Calculated properties

DD-PBE0 on HSE06 geometries predicts that a complex of manganese on the gallium site and silicon on the gallium site in wurtzite gallium mononitride (P6$_3$mc) (charge +1, spin 2, about Cs symmetry, nucleus: Ga with 4 N at 1.94 to 1.96 Å, 3.16 Å from the atom with the most spin, mean of 2 alike) (remark: the isotropic part lacks core polarization) has an A$_{iso}$(⁶⁹Ga) of 15.1 MHz and a b(⁶⁹Ga) (axial hf term, A∥ = a + 2b) of 0.94 MHz.
PBEsol on HSE06 geometries predicts that selenium on the oxygen site in beta-gallium sesquioxide (charge +1, spin 1/2, on the O site with 3 Ga at a mean 1.91 Å, about C1 symmetry, nucleus: Ga with 4 O at 1.82 to 1.88 Å, 2.99 Å from the atom with the most spin) (remark: this charge is never the stable one; the isotropic part lacks core polarization) has an A$_{iso}$(⁶⁹Ga) of -29.0 MHz and a b(⁶⁹Ga) (axial hf term, A∥ = a + 2b) of -0.59 MHz.
HSE06 gives a complex of antisite gallium on the arsenic sublattice and antisite gallium on the arsenic sublattice in zinc-blende gallium monoarsenide (charge +1, spin 1/2, about Cs symmetry, nucleus: Ga with 4 As at 2.44 to 2.45 Å, 5.72 Å from the atom with the most spin, mean of 2 alike) (remark: the ground state is unsure; the isotropic part lacks core polarization) an A$_{iso}$(⁶⁹Ga) of 25.0 MHz and a b(⁶⁹Ga) (axial hf term, A∥ = a + 2b) of 7.23 MHz.